DFT results

According to r2SCAN, the point defect Au_Pt (site 2 of 3) in TaRh₆Pt₅ intermetallic (Cmmm) (1 in 15) has a substitutional energy of 0.9 eV.